Relaxed structures from a DFT study of Re at the Σ5 (001) twist grain boundary in fcc Rh

They can include metastable forms and reference structures, such as a clean host or a free molecule. Learned potentials proposed many of the starting structures, and made any amorphous part.

A periodic cell (ReRh149), relaxed in r2SCAN with the first 20 atoms held:
150
Lattice="6.0093 6.0093 0 -6.0093 6.0093 0 -1.7949 2.9904 29.013" pbc="T T T"
Rh 1.199 3.612 0.053
Rh 1.199 9.621 0.053
Rh -1.803 6.61 1.849
Rh 4.206 6.611 1.849
Rh 0.623 1.818 2.097
Rh -0.586 4.186 2.097
Rh -4.228 5.393 2.096
Rh 1.781 5.392 2.096
Rh 0.623 7.827 2.097
Rh -3.02 9.035 2.098
Rh 2.989 9.035 2.098
Rh -0.586 10.195 2.097
Rh -1.814 4.178 28.816
Rh -4.18 5.386 28.814
Rh -3.021 7.82 28.818
Rh 2.988 7.82 28.818
Rh -5.389 9.029 28.817
Rh 0.62 9.029 28.817
Rh -1.814 10.187 28.816
Rh -4.18 11.394 28.814
Rh -1.203 2.392 3.914
Rh -2.4 4.821 3.918
Rh 3.611 4.822 3.916
Rh -0.01 6.012 3.916
Rh -3.592 7.208 3.912
Rh 2.417 7.207 3.916
Rh -1.203 8.398 3.915
Rh -0.01 12.024 3.918
Rh 1.208 3.608 3.955
Rh 1.206 9.616 3.954
Rh 0.603 1.796 5.827
Rh -0.604 4.209 5.829
Rh -4.198 5.417 5.83
Rh 1.809 5.417 5.836
Rh -1.797 6.612 5.826
Rh 4.211 6.61 5.832
Rh 0.605 7.807 5.831
Rh -2.993 9.014 5.826
Rh 3.018 9.013 5.831
Rh -0.604 10.22 5.827
Rh -1.192 2.403 7.732
Rh 1.197 3.596 7.724
Rh -2.397 4.817 7.719
Rh 0.01 6.013 7.734
Rh -3.593 7.22 7.73
Rh 2.415 7.218 7.721
Rh -1.2 8.422 7.716
Rh 1.205 9.615 7.737
Rh -2.405 10.815 7.732
Rh 0.018 12.014 7.721
Rh -0.591 4.216 9.632
Rh -4.2 5.41 9.628
Rh 1.82 5.428 9.645
Rh -1.792 6.602 9.624
Rh 4.196 6.613 9.639
Rh -5.391 7.816 9.63
Rh 0.633 7.806 9.642
Rh -2.998 9.022 9.632
Rh 2.997 8.998 9.648
Rh -0.593 10.228 9.632
Rh -1.217 2.4 11.499
Rh 1.224 3.622 11.543
Rh -2.413 4.817 11.539
Rh 0.057 6.018 11.545
Rh -3.596 7.202 11.54
Rh -1.189 8.404 11.505
Rh 1.22 9.606 11.537
Rh -2.411 10.854 11.547
Rh 0.026 12.028 11.545
Re 2.426 7.196 11.59
Rh -0.606 4.196 13.352
Rh -1.771 6.623 13.362
Rh 4.244 6.635 13.367
Rh -5.407 7.849 13.36
Rh 0.603 7.841 13.35
Rh -2.969 8.991 13.361
Rh 3.042 9.01 13.35
Rh -0.61 10.198 13.357
Rh -4.208 5.409 13.602
Rh 1.821 5.428 13.561
Rh -1.208 2.397 15.408
Rh -1.222 8.406 15.427
Rh -2.427 5.974 15.65
Rh 0.011 4.82 15.654
Rh -4.791 7.182 15.651
Rh 1.21 7.183 15.653
Rh -3.633 9.618 15.653
Rh 2.36 9.614 15.655
Rh 0.003 10.829 15.656
Rh -2.428 11.985 15.658
Rh -1.81 4.18 17.466
Rh -4.215 5.396 17.508
Rh 1.791 5.396 17.51
Rh -0.613 6.611 17.47
Rh -3.002 7.803 17.475
Rh 3.01 7.804 17.468
Rh -5.428 9 17.47
Rh 0.577 8.996 17.476
Rh -1.81 10.193 17.474
Rh -0.61 12.623 17.47
Rh -1.207 2.392 19.386
Rh -0.017 4.794 19.385
Rh -2.403 6.002 19.384
Rh -4.815 7.208 19.386
Rh 1.194 7.206 19.388
Rh -1.206 8.402 19.389
Rh -3.609 9.597 19.387
Rh 2.401 9.596 19.384
Rh -0.014 10.805 19.385
Rh -2.401 12.011 19.384
Rh -1.811 4.197 21.283
Rh -4.21 5.399 21.286
Rh 1.799 5.399 21.286
Rh -0.599 6.6 21.288
Rh -3.008 7.796 21.284
Rh 3.001 7.796 21.283
Rh -5.414 9.008 21.283
Rh 0.597 9.009 21.283
Rh -1.812 10.206 21.283
Rh -0.599 12.61 21.289
Rh 0.004 4.798 23.186
Rh -2.404 5.994 23.187
Rh -4.81 7.208 23.187
Rh 1.199 7.209 23.186
Rh -7.219 8.403 23.183
Rh -1.21 8.403 23.182
Rh -3.607 9.604 23.183
Rh 2.402 9.605 23.184
Rh 0.003 10.807 23.186
Rh -2.405 12.004 23.187
Rh -1.793 4.199 25.084
Rh -4.209 5.407 25.085
Rh -0.601 6.602 25.082
Rh -3.003 7.796 25.083
Rh 3.006 7.797 25.083
Rh -5.416 9.003 25.085
Rh 0.593 9.003 25.085
Rh -1.794 10.208 25.085
Rh -4.208 11.417 25.084
Rh -0.602 12.611 25.082
Rh -0.001 4.813 26.998
Rh -2.389 6.005 26.997
Rh -4.819 7.199 26.998
Rh 1.191 7.199 26.999
Rh -7.205 8.392 26.999
Rh -1.196 8.392 26.999
Rh -3.603 9.607 26.96
Rh 2.407 9.607 26.96
Rh -0.001 10.822 26.999
Rh -2.389 12.015 26.997

A periodic cell (ReRh149), relaxed in r2SCAN with the first 20 atoms held:
150
Lattice="6.0093 6.0093 0 -6.0093 6.0093 0 -1.7949 2.9904 29.013" pbc="T T T"
Rh 1.199 3.612 0.053
Rh 1.199 9.621 0.053
Rh -1.803 6.61 1.849
Rh 4.206 6.611 1.849
Rh 0.623 1.818 2.097
Rh -0.586 4.186 2.097
Rh -4.228 5.393 2.096
Rh 1.781 5.392 2.096
Rh 0.623 7.827 2.097
Rh -3.02 9.035 2.098
Rh 2.989 9.035 2.098
Rh -0.586 10.195 2.097
Rh -1.814 4.178 28.816
Rh -4.18 5.386 28.814
Rh -3.021 7.82 28.818
Rh 2.988 7.82 28.818
Rh -5.389 9.029 28.817
Rh 0.62 9.029 28.817
Rh -1.814 10.187 28.816
Rh -4.18 11.394 28.814
Rh -1.206 2.391 3.91
Rh -2.399 4.822 3.917
Rh 3.608 4.822 3.915
Rh -0.012 6.012 3.915
Rh -3.595 7.206 3.915
Rh 2.413 7.209 3.918
Rh -1.206 8.4 3.912
Rh -0.015 12.021 3.917
Rh 1.204 3.603 3.956
Rh 1.203 9.616 3.953
Rh 0.601 1.798 5.826
Rh -0.61 4.21 5.825
Rh -4.204 5.416 5.832
Rh 1.805 5.416 5.833
Rh -1.804 6.61 5.831
Rh 4.208 6.609 5.827
Rh 0.599 7.804 5.83
Rh -2.997 9.013 5.83
Rh 3.011 9.011 5.825
Rh -0.608 10.218 5.829
Rh -1.196 2.404 7.727
Rh 1.185 3.613 7.723
Rh -2.416 4.793 7.72
Rh -0.003 6.013 7.732
Rh -3.597 7.22 7.732
Rh 2.42 7.212 7.721
Rh -1.196 8.414 7.715
Rh 1.193 9.614 7.734
Rh -2.408 10.81 7.731
Rh 0.006 12.029 7.72
Rh -0.596 4.22 9.627
Rh -4.207 5.411 9.627
Rh 1.802 5.411 9.627
Rh -1.797 6.626 9.644
Rh 4.201 6.6 9.621
Rh -5.396 7.808 9.627
Rh 0.586 7.821 9.649
Rh -2.99 9.009 9.649
Rh 2.992 9.021 9.627
Rh -0.608 10.203 9.649
Rh -1.204 2.405 11.493
Rh 1.205 3.609 11.537
Rh -2.403 4.813 11.535
Rh 0.007 6.039 11.544
Rh -3.579 7.204 11.543
Rh 2.4 7.21 11.535
Rh 1.175 9.624 11.546
Rh -2.409 10.794 11.543
Rh 0.001 12.018 11.535
Re -1.203 8.414 11.555
Rh 3.029 9.007 13.35
Rh -0.609 4.186 13.352
Rh -1.779 6.604 13.358
Rh 4.213 6.635 13.352
Rh -5.432 7.824 13.352
Rh 0.608 7.841 13.358
Rh -3.012 8.99 13.355
Rh -0.627 10.226 13.358
Rh -4.206 5.409 13.603
Rh 1.803 5.409 13.604
Rh -1.198 2.395 15.412
Rh -1.198 8.404 15.409
Rh -4.776 7.188 15.644
Rh 2.38 9.618 15.647
Rh -2.41 11.982 15.648
Rh 0.018 4.824 15.651
Rh -2.417 5.986 15.67
Rh 1.221 7.181 15.666
Rh -3.616 9.625 15.669
Rh 0.025 10.82 15.672
Rh -1.798 4.18 17.468
Rh -4.202 5.399 17.512
Rh 1.808 5.399 17.512
Rh -0.603 6.614 17.476
Rh -2.988 7.81 17.476
Rh 3.025 7.805 17.468
Rh -5.419 9.002 17.469
Rh 0.595 8.996 17.478
Rh -1.792 10.193 17.476
Rh -0.597 12.626 17.468
Rh -1.196 2.394 19.387
Rh -0.006 4.796 19.386
Rh -2.393 6.001 19.387
Rh -4.805 7.21 19.388
Rh 1.206 7.207 19.388
Rh -1.196 8.403 19.392
Rh -3.6 9.6 19.387
Rh 2.411 9.596 19.387
Rh -0.003 10.808 19.387
Rh -2.389 12.013 19.386
Rh -1.804 4.198 21.285
Rh -4.202 5.4 21.288
Rh 1.808 5.4 21.288
Rh -0.59 6.601 21.289
Rh -3 7.797 21.285
Rh 3.01 7.797 21.285
Rh -5.405 9.01 21.285
Rh 0.604 9.011 21.285
Rh -1.804 10.208 21.285
Rh -0.59 12.611 21.289
Rh 0.01 4.799 23.188
Rh -2.398 5.995 23.188
Rh -4.803 7.209 23.187
Rh 1.206 7.209 23.188
Rh -7.213 8.404 23.183
Rh -1.204 8.404 23.183
Rh -3.601 9.605 23.185
Rh 2.408 9.606 23.185
Rh 0.01 10.808 23.187
Rh -2.399 12.005 23.188
Rh -1.789 4.2 25.085
Rh -4.204 5.408 25.085
Rh -0.598 6.602 25.083
Rh -2.998 7.797 25.084
Rh 3.011 7.797 25.084
Rh -5.412 9.003 25.085
Rh 0.597 9.004 25.086
Rh -1.79 10.209 25.085
Rh -4.205 11.417 25.085
Rh -0.598 12.611 25.083
Rh 0.001 4.813 26.999
Rh -2.387 6.006 26.997
Rh -4.817 7.199 26.998
Rh 1.193 7.199 26.998
Rh -7.204 8.392 27
Rh -1.194 8.392 27
Rh -3.601 9.607 26.96
Rh 2.408 9.607 26.961
Rh 0.001 10.823 26.999
Rh -2.387 12.015 26.997

A periodic cell (ReRh149), relaxed in r2SCAN with the first 20 atoms held:
150
Lattice="6.0093 6.0093 0 -6.0093 6.0093 0 -1.7949 2.9904 29.013" pbc="T T T"
Rh 1.199 3.612 0.053
Rh 1.199 9.621 0.053
Rh -1.803 6.61 1.849
Rh 4.206 6.611 1.849
Rh 0.623 1.818 2.097
Rh -0.586 4.186 2.097
Rh -4.228 5.393 2.096
Rh 1.781 5.392 2.096
Rh 0.623 7.827 2.097
Rh -3.02 9.035 2.098
Rh 2.989 9.035 2.098
Rh -0.586 10.195 2.097
Rh -1.814 4.178 28.816
Rh -4.18 5.386 28.814
Rh -3.021 7.82 28.818
Rh 2.988 7.82 28.818
Rh -5.389 9.029 28.817
Rh 0.62 9.029 28.817
Rh -1.814 10.187 28.816
Rh -4.18 11.394 28.814
Rh -1.207 2.392 3.912
Rh -2.401 4.822 3.915
Rh 3.608 4.822 3.915
Rh -0.013 6.013 3.916
Rh -3.596 7.207 3.915
Rh 2.413 7.207 3.915
Rh -1.207 8.401 3.913
Rh -0.013 12.022 3.915
Rh 1.202 3.607 3.953
Rh 1.203 9.617 3.953
Rh 0.598 1.796 5.826
Rh -0.61 4.21 5.826
Rh -4.206 5.417 5.831
Rh 1.804 5.417 5.831
Rh -1.803 6.61 5.827
Rh 4.205 6.611 5.827
Rh 0.599 7.806 5.827
Rh -2.999 9.012 5.826
Rh 3.011 9.013 5.825
Rh -0.61 10.219 5.827
Rh -1.198 2.405 7.723
Rh 1.192 3.606 7.731
Rh -2.411 4.803 7.728
Rh -0.002 6.01 7.726
Rh -3.602 7.218 7.727
Rh 2.409 7.22 7.729
Rh -1.198 8.415 7.723
Rh 1.194 9.618 7.729
Rh -2.413 10.814 7.725
Rh -0.004 12.021 7.729
Rh -0.602 4.217 9.63
Rh -4.21 5.412 9.628
Rh 1.8 5.412 9.628
Rh -1.809 6.602 9.62
Rh 4.201 6.605 9.625
Rh -5.403 7.812 9.63
Rh 0.609 7.811 9.626
Rh -3.018 9.02 9.626
Rh 2.994 9.019 9.63
Rh -0.601 10.229 9.625
Rh -1.206 2.406 11.505
Rh 1.197 3.624 11.54
Rh -2.419 4.811 11.537
Rh 0.01 6.014 11.542
Rh -3.609 7.199 11.541
Rh 2.403 7.197 11.537
Rh -1.207 8.415 11.48
Rh 1.199 9.631 11.544
Rh -2.418 10.821 11.541
Rh 0.011 12.024 11.537
Rh -0.624 4.197 13.358
Rh 4.221 6.628 13.358
Rh -1.774 6.657 13.364
Rh -5.426 7.836 13.358
Rh 0.555 7.851 13.366
Rh -2.967 8.983 13.361
Rh 3.016 8.997 13.355
Rh -0.64 10.177 13.364
Rh -4.209 5.409 13.611
Rh 1.8 5.41 13.61
Rh -1.199 2.395 15.409
Re -1.195 8.403 15.512
Rh -4.778 7.199 15.644
Rh 2.382 9.608 15.648
Rh -2.4 11.983 15.649
Rh 0.007 4.822 15.652
Rh -2.41 6.004 15.654
Rh 1.201 7.189 15.653
Rh -3.598 9.618 15.655
Rh 0.017 10.801 15.656
Rh -1.798 4.185 17.473
Rh -4.202 5.399 17.51
Rh 1.807 5.398 17.51
Rh -0.606 6.631 17.454
Rh -2.971 7.812 17.454
Rh 3.02 7.804 17.473
Rh -5.414 9.002 17.474
Rh 0.577 8.995 17.457
Rh -1.789 10.175 17.454
Rh -0.597 12.621 17.472
Rh -1.196 2.394 19.388
Rh 0.003 4.785 19.395
Rh -2.39 6.001 19.386
Rh -4.816 7.203 19.397
Rh 1.205 7.21 19.387
Rh -1.196 8.403 19.401
Rh -3.6 9.597 19.385
Rh 2.422 9.604 19.396
Rh -0.005 10.807 19.386
Rh -2.398 12.024 19.395
Rh -1.797 4.2 21.29
Rh -4.202 5.4 21.287
Rh 1.807 5.4 21.286
Rh -0.588 6.602 21.287
Rh -2.999 7.795 21.282
Rh 3.007 7.804 21.289
Rh -5.403 9.003 21.289
Rh 0.603 9.012 21.282
Rh -1.806 10.206 21.282
Rh -0.597 12.609 21.294
Rh 0.008 4.799 23.186
Rh -2.399 5.996 23.189
Rh -4.803 7.21 23.186
Rh 1.205 7.208 23.188
Rh -7.213 8.404 23.188
Rh -1.204 8.404 23.183
Rh -3.601 9.607 23.185
Rh 2.408 9.604 23.184
Rh 0.01 10.807 23.188
Rh -2.397 12.004 23.186
Rh -1.79 4.2 25.087
Rh -4.204 5.408 25.086
Rh -0.598 6.602 25.083
Rh -2.999 7.797 25.084
Rh 3.011 7.796 25.085
Rh -5.412 9.004 25.087
Rh 0.597 9.003 25.085
Rh -1.79 10.209 25.086
Rh -4.204 11.417 25.086
Rh -0.597 12.611 25.085
Rh 0 4.814 27
Rh -2.388 6.006 26.998
Rh -4.816 7.2 26.999
Rh 1.193 7.199 26.999
Rh -7.203 8.392 27
Rh -1.194 8.392 26.998
Rh -3.601 9.607 26.961
Rh 2.408 9.606 26.961
Rh 0.002 10.823 26.999
Rh -2.386 12.015 26.999

A periodic cell (ReRh149), relaxed in r2SCAN with the first 20 atoms held:
150
Lattice="6.0093 6.0093 0 -6.0093 6.0093 0 -1.7949 2.9904 29.013" pbc="T T T"
Rh 1.199 3.612 0.053
Rh 1.199 9.621 0.053
Rh -1.803 6.61 1.849
Rh 4.206 6.611 1.849
Rh 0.623 1.818 2.097
Rh -0.586 4.186 2.097
Rh -4.228 5.393 2.096
Rh 1.781 5.392 2.096
Rh 0.623 7.827 2.097
Rh -3.02 9.035 2.098
Rh 2.989 9.035 2.098
Rh -0.586 10.195 2.097
Rh -1.814 4.178 28.816
Rh -4.18 5.386 28.814
Rh -3.021 7.82 28.818
Rh 2.988 7.82 28.818
Rh -5.389 9.029 28.817
Rh 0.62 9.029 28.817
Rh -1.814 10.187 28.816
Rh -4.18 11.394 28.814
Rh -1.208 2.388 3.916
Rh -2.4 4.82 3.912
Rh 3.609 4.82 3.916
Rh -0.011 6.008 3.918
Rh -3.593 7.205 3.917
Rh 2.415 7.204 3.916
Rh -1.206 8.399 3.914
Rh -0.013 12.02 3.916
Rh 1.204 3.605 3.954
Rh 1.202 9.616 3.955
Rh 0.601 1.792 5.827
Rh -0.608 4.206 5.826
Rh -4.204 5.411 5.831
Rh 1.805 5.413 5.836
Rh -1.804 6.607 5.827
Rh 4.208 6.605 5.832
Rh 0.6 7.801 5.829
Rh -2.997 9.008 5.831
Rh 3.013 9.007 5.824
Rh -0.607 10.213 5.832
Rh -1.189 2.409 7.715
Rh 1.198 3.602 7.736
Rh -2.409 4.796 7.728
Rh -0.011 6.009 7.721
Rh -3.606 7.201 7.722
Rh 2.412 7.209 7.734
Rh -1.197 8.41 7.732
Rh 1.209 9.603 7.723
Rh -2.411 10.807 7.72
Rh -0.002 12.01 7.734
Rh -0.596 4.202 9.632
Rh -4.209 5.404 9.628
Rh 1.82 5.393 9.645
Rh -1.802 6.595 9.624
Rh 4.197 6.581 9.637
Rh -5.4 7.805 9.632
Rh 0.609 7.803 9.632
Rh -3.006 9.026 9.644
Rh 2.994 9.005 9.629
Rh -0.621 10.226 9.648
Rh -1.215 2.392 11.505
Rh 1.236 3.618 11.549
Rh -2.411 4.801 11.539
Rh 0.014 5.991 11.541
Rh -3.6 7.186 11.544
Rh 2.409 7.154 11.545
Rh -1.208 8.428 11.499
Rh 1.209 9.629 11.542
Rh -0.013 12.004 11.536
Re -2.416 10.797 11.589
Rh -0.626 4.176 13.363
Rh -1.771 6.611 13.358
Rh 4.231 6.612 13.351
Rh -5.43 7.826 13.357
Rh 0.586 7.822 13.352
Rh -2.98 8.977 13.365
Rh 3.015 8.982 13.36
Rh -0.607 10.183 13.352
Rh -4.206 5.412 13.603
Rh 1.819 5.391 13.563
Rh -1.196 2.419 15.427
Rh -1.195 8.415 15.407
Rh -4.779 7.202 15.649
Rh 1.23 7.196 15.647
Rh 0.018 4.829 15.656
Rh -2.416 5.988 15.654
Rh -3.626 9.636 15.658
Rh 2.383 9.636 15.65
Rh 0.014 10.853 15.658
Rh -2.415 12.006 15.657
Rh -1.798 4.198 17.474
Rh -4.203 5.413 17.508
Rh 1.806 5.415 17.51
Rh -0.599 6.627 17.468
Rh -2.986 7.818 17.471
Rh 3.019 7.82 17.471
Rh -5.415 9.014 17.475
Rh 0.591 9.015 17.468
Rh -1.797 10.205 17.468
Rh -0.603 12.64 17.473
Rh -1.197 2.405 19.389
Rh -0.005 4.808 19.386
Rh -2.391 6.014 19.384
Rh -4.805 7.219 19.387
Rh 1.203 7.222 19.387
Rh -1.197 8.415 19.386
Rh -3.6 9.608 19.385
Rh 2.41 9.61 19.385
Rh -0.005 10.816 19.384
Rh -2.393 12.023 19.385
Rh -1.804 4.207 21.284
Rh -4.202 5.409 21.286
Rh 1.807 5.409 21.286
Rh -0.592 6.611 21.288
Rh -3 7.806 21.284
Rh 3.009 7.806 21.283
Rh -5.405 9.019 21.283
Rh 0.604 9.019 21.283
Rh -1.804 10.216 21.283
Rh -0.591 12.619 21.288
Rh 0.009 4.806 23.186
Rh -2.399 6.002 23.187
Rh -4.804 7.216 23.187
Rh 1.205 7.215 23.186
Rh -7.213 8.411 23.182
Rh -1.204 8.411 23.183
Rh -3.602 9.613 23.184
Rh 2.408 9.612 23.183
Rh 0.01 10.815 23.186
Rh -2.398 12.011 23.187
Rh -1.79 4.204 25.085
Rh -4.205 5.413 25.085
Rh -0.598 6.607 25.082
Rh -2.999 7.802 25.083
Rh 3.011 7.802 25.083
Rh -5.412 9.008 25.085
Rh 0.597 9.008 25.084
Rh -1.789 10.214 25.085
Rh -4.204 11.422 25.084
Rh -0.598 12.617 25.082
Rh 0.001 4.816 26.999
Rh -2.387 6.008 26.997
Rh -4.816 7.202 26.998
Rh 1.193 7.202 26.998
Rh -7.203 8.395 26.999
Rh -1.194 8.395 26.999
Rh -3.601 9.609 26.96
Rh 2.408 9.609 26.96
Rh 0.001 10.825 26.999
Rh -2.387 12.018 26.997

A periodic cell (ReRh149), relaxed in r2SCAN with the first 20 atoms held:
150
Lattice="6.0093 6.0093 0 -6.0093 6.0093 0 -1.7949 2.9904 29.013" pbc="T T T"
Rh 1.199 3.612 0.053
Rh 1.199 9.621 0.053
Rh -1.803 6.61 1.849
Rh 4.206 6.611 1.849
Rh 0.623 1.818 2.097
Rh -0.586 4.186 2.097
Rh -4.228 5.393 2.096
Rh 1.781 5.392 2.096
Rh 0.623 7.827 2.097
Rh -3.02 9.035 2.098
Rh 2.989 9.035 2.098
Rh -0.586 10.195 2.097
Rh -1.814 4.178 28.816
Rh -4.18 5.386 28.814
Rh -3.021 7.82 28.818
Rh 2.988 7.82 28.818
Rh -5.389 9.029 28.817
Rh 0.62 9.029 28.817
Rh -1.814 10.187 28.816
Rh -4.18 11.394 28.814
Rh -1.204 2.391 3.914
Rh -2.398 4.821 3.916
Rh 3.611 4.822 3.916
Rh -0.01 6.012 3.916
Rh -3.593 7.206 3.916
Rh 2.416 7.206 3.916
Rh -1.204 8.401 3.914
Rh -0.01 12.021 3.917
Rh 1.205 3.606 3.954
Rh 1.205 9.616 3.954
Rh 0.604 1.795 5.828
Rh -0.604 4.208 5.827
Rh -4.2 5.416 5.833
Rh 1.81 5.416 5.832
Rh -1.798 6.609 5.828
Rh 4.211 6.61 5.828
Rh 0.604 7.805 5.828
Rh -2.993 9.011 5.827
Rh 3.016 9.012 5.827
Rh -0.604 10.218 5.828
Rh -1.189 2.404 7.725
Rh 1.203 3.606 7.731
Rh -2.404 4.802 7.728
Rh 0.007 6.009 7.729
Rh -3.593 7.217 7.729
Rh 2.416 7.217 7.73
Rh -1.189 8.413 7.725
Rh 1.202 9.616 7.732
Rh -2.404 10.812 7.728
Rh 0.005 12.019 7.729
Rh -0.591 4.215 9.63
Rh -4.199 5.41 9.628
Rh 1.811 5.41 9.63
Rh -1.797 6.604 9.623
Rh 4.211 6.603 9.626
Rh -5.393 7.811 9.629
Rh 0.619 7.809 9.63
Rh -3.004 9.017 9.63
Rh 3.007 9.017 9.631
Rh -0.592 10.223 9.629
Rh -1.191 2.403 11.505
Rh 1.214 3.621 11.545
Rh -2.402 4.812 11.538
Rh 0.023 6.01 11.544
Rh -3.597 7.2 11.538
Rh 2.412 7.197 11.546
Rh -1.189 8.412 11.504
Rh 1.217 9.626 11.545
Rh -2.403 10.821 11.543
Rh 0.027 12.015 11.538
Rh -0.615 4.191 13.361
Rh -1.777 6.626 13.361
Rh 4.249 6.621 13.359
Rh -5.41 7.838 13.362
Rh 0.594 7.838 13.365
Rh -2.976 8.993 13.353
Rh 3.033 8.992 13.362
Rh -0.606 10.201 13.358
Rh -4.184 5.411 13.585
Rh 1.813 5.411 13.604
Rh -1.197 2.393 15.409
Rh -1.218 8.421 15.451
Rh -3.643 9.628 15.646
Rh 0.002 4.831 15.658
Rh -2.433 5.972 15.651
Rh -4.794 7.179 15.654
Rh 1.211 7.186 15.659
Rh 2.372 9.614 15.652
Rh 0.002 10.833 15.666
Rh -2.436 12.003 15.662
Re -1.824 10.19 17.421
Rh -1.81 4.186 17.472
Rh -4.217 5.386 17.508
Rh 1.82 5.393 17.513
Rh -0.619 6.615 17.471
Rh -2.991 7.837 17.465
Rh 3.02 7.809 17.474
Rh -5.43 9.009 17.47
Rh 0.547 9.008 17.468
Rh -0.614 12.598 17.477
Rh -1.205 2.393 19.389
Rh -0.015 4.801 19.385
Rh -2.406 6.006 19.383
Rh -4.813 7.211 19.384
Rh 1.194 7.208 19.384
Rh -1.215 8.42 19.372
Rh -3.591 9.604 19.371
Rh 2.395 9.594 19.385
Rh -0.03 10.8 19.373
Rh -2.392 11.992 19.367
Rh -1.812 4.199 21.283
Rh -4.199 5.407 21.296
Rh 1.803 5.399 21.279
Rh -0.593 6.592 21.296
Rh -3.006 7.8 21.279
Rh 2.994 7.81 21.292
Rh -5.424 9.005 21.29
Rh 0.594 9.012 21.278
Rh -1.81 10.207 21.291
Rh -0.601 12.609 21.283
Rh 0.004 4.798 23.188
Rh -2.404 5.996 23.188
Rh -4.81 7.21 23.187
Rh 1.2 7.209 23.185
Rh -7.22 8.404 23.184
Rh -1.209 8.404 23.179
Rh -3.608 9.606 23.18
Rh 2.402 9.608 23.186
Rh 0.004 10.809 23.183
Rh -2.406 12.006 23.183
Rh -1.793 4.2 25.088
Rh -4.21 5.406 25.083
Rh -0.604 6.603 25.08
Rh -3.003 7.798 25.084
Rh 3.009 7.796 25.081
Rh -5.415 9.006 25.083
Rh 0.593 9.003 25.085
Rh -1.794 10.209 25.084
Rh -4.209 11.419 25.084
Rh -0.602 12.611 25.083
Rh -0.002 4.815 26.999
Rh -2.39 6.006 26.997
Rh -4.819 7.2 27
Rh 1.191 7.2 26.999
Rh -7.204 8.392 27
Rh -1.197 8.392 26.999
Rh -3.604 9.608 26.959
Rh 2.407 9.606 26.96
Rh -0.001 10.822 26.998
Rh -2.388 12.016 26.997
